A B atom (in BHO; bonded to O, and to 2 O of the surface) of the adsorbed product of the step O-H* + O-B(OH)2* → (O)2B(OH)* + H2O (earlier: BCl3 binds at O-H and loses Cl as HCl, then H2O replaces the grafted group's Cl with OH, releasing HCl (twice)) on a-SiO2 functionalized with OH at 4.1 groups/nm² (surface coverage 0.69 nm⁻²) was studied in r2SCAN+rVV10 (remark: one small patch, and a learned potential made the glass; the surface is metastable, as it has a lower form; the product may have lower forms), where its bond length B-O equals 1.36 Å, its shortest bond length B-O (to the surface) equals 1.37 Å, its longest bond length B-O (to the surface) equals 1.39 Å and its height above the adsorbate-free surface's top heavy atom equals -0.2 Å.